Computed values

HISS run on AgGaSTe in Cc, (010) surface, 12.7 Å film finished: ionization energy = 6.3 eV
DFT-PBEsol run on SrRuFeO6 in P312, (11-20) surface plane, thickness t = 7.6 Å (remark: doubtful) finished: ionization energy = 5.9 eV
DFT (r2SCAN) run on Rb2ReI6 in Fm-3m, (111) surface plane, thickness t = 13.0 Å (remark: not the ground state) finished: ionization energy = 5.7 eV
r²SCAN+D3(BJ)-ATM run on BaH2TeO2F4 in Pmn21, (100) surface plane, thickness t = 12.3 Å finished: ionization energy = 7.2 eV
MS0 run on Ag2SiTe3 in Cc, (010) surface plane, thickness t = 13.3 Å finished: ionization energy = 5.3 eV
r²SCAN+rVV10 run on CoTeO3 (cobalt tellurite) in Pnma, (100) surface plane, thickness t = 12.0 Å (remark: not the ground state) finished: ionization energy = 6.1 eV
TASK run on ZrSn2S5Se in Cm, nanosheet, thickness 1 layer finished: ionization energy = 6.6 eV
DFT (r2SCAN) run on Pb3CdS2Se2 in R-3m, (10-10) surface, 3.6 Å film finished: ionization energy = 4.5 eV
DFT (LDA) run on CaGeO3 in R-3, (11-20) surface, 5.2 Å film finished: ionization energy = 6.1 eV
WC run on Cd3STe2 in P3m1, (11-20) surface plane, thickness t = 8.9 Å finished: ionization energy = 5.4 eV
DFT (r2SCAN) run on KInSe in Cmcm, (001) surface plane, thickness t = 13.0 Å finished: ionization energy = 3.5 eV
DFT (LDA) run on MoZnInF6 in P312, (11-20) surface plane, thickness t = 8.2 Å finished: ionization energy = 4.4 eV
DFT (r2SCAN) run on InGaAsSb in P2221, (110) surface plane, thickness t = 4.3 Å finished: ionization energy = 5.2 eV
DFT (r2SCAN) run on Cd4HgSSe4 in Imm2, (100) surface plane, thickness t = 4.3 Å finished: ionization energy = 5.9 eV
hybrid DFT (HSE06) run on Mg8SiSn3 in Pm-3m, (111) surface, 3.8 Å film finished: ionization energy = 3.8 eV
DFT (r2SCAN) run on stannite Cu2HgGeTe4 in I-42m, (100) surface, 15.3 Å film finished: ionization energy = 4.8 eV
HISS run on lisiguangite (CuPtBiS3), (001) surface plane, thickness t = 6.2 Å finished: ionization energy = 5.8 eV
HSEsol run on SrH2S2 in P-3m1, nanosheet, 2L finished: ionization energy = 5.9 eV
hybrid DFT (HSE06) run on Mg2ZnTe3 in Cc, (010) surface plane, thickness t = 13.4 Å finished: ionization energy = 6.2 eV
DFT (r2SCAN) run on BaCdOS, (11-20) film, about 8 Å thick (on the ordered crystal's own axes) finished: ionization energy = 4.7 eV
hybrid DFT (HSE06) run on LaCoN3 in C2/m, (010) surface plane, thickness t = 6.0 Å finished: ionization energy = 3.0 eV
v2-sregTM run on ordered Rb0.5Li0.5Cl in P4/nmm, (100) surface plane, thickness t = 4.7 Å finished: ionization energy = 6.7 eV
r²SCAN+rVV10 run on Y2BiSbO8 in Cmmm, (010) surface plane, thickness t = 7.2 Å finished: ionization energy = 7.5 eV
r²SCAN+SOC run on AgGeSiP3 in Cm, (010) surface, 3.8 Å film finished: ionization energy = 5.4 eV
N12-SX run on Cd2Zn2S3Te in R3m, (11-20) surface plane, thickness t = 8.1 Å finished: ionization energy = 5.9 eV
TM run on CaGe2P2 in R-3m, nanosheet, thickness 1 layer finished: ionization energy = 4.8 eV
r²SCAN+D3(BJ)-ATM run on SnZrBr6 in R-3, (11-20) surface, 10.2 Å film finished: ionization energy = 6.9 eV
hybrid DFT (HSE06) run on SrGaTaO5 in C2/c, (110) surface, 10.4 Å film finished: ionization energy = 6.8 eV
DFT (r2SCAN) run on Rb2MoO2S2 in C2/c, (001) surface, 4.2 Å film finished: ionization energy = 5.8 eV
rMS-RPBEl run on BaAg2HfSe4 in I222, (001) surface plane, thickness t = 8.5 Å finished: ionization energy = 5.3 eV
hybrid DFT (HSE06) run on PbTiO3 (lead titanium oxide) in C2/m, (010) surface plane, thickness t = 3.8 Å finished: ionization energy = 6.3 eV; vs expt.: PbTiO3 (P4mm): ionisation energy 6.9 eV (valence band maximum relative to vacuum)
HISS run on CaCO3 (calcium carbonate) in P-1, (001) surface plane, thickness t = 12.5 Å finished: ionization energy = 7.9 eV